According to rev-vdW-DF2, NH₂ on the (0001) surface of ruthenium precovered with 2.0 CH₂CHCHCH₂ species per nm² (A = 1.02 nm²) (remark: this method missed its lab check on clean surfaces) has a formation energy (against NH3(g) and H2(g)) of -0.60 eV and a change in adsorption energy from the clean surface (positive if weaker) of 0.15 eV.